Computed values

DFT-LDA predicts that orthorhombic GeTe (shear strain of +4.5% between the [001] and [010] directions) (remark: doubtful) has a total energy per atom referenced to zero strain of 13.09 meV per atom and a τ_shear of 3.309 GPa.
Stillinger-Weber (force field) gives a freestanding sheet of MoTe₂ (under an in-plane biaxial strain of +1.2%) a total energy per atom referenced to zero strain of 3.358 meV per atom and an average in-plane stress σ2D (+ tensile, − compressive) of 1.199 N/m.
MACE-MPA-0 (machine-learned potential) predicts that Ga₂AlAs₃ (Cm, No. 8) (uniaxially strained by -0.5% along [100]) has a total energy per atom referenced to zero strain of 0.176 meV per atom and a uniaxial stress (tension positive) of -0.473 GPa.
DFT (PBEsol) gives Ca₂AgSn (Amm2, No. 38) (+1.2% equibiaxial strain in (100)) a total energy per atom referenced to zero strain of 1.331 meV per atom and a half-trace of the in-plane stress tensor (compression negative) of 0.820 GPa.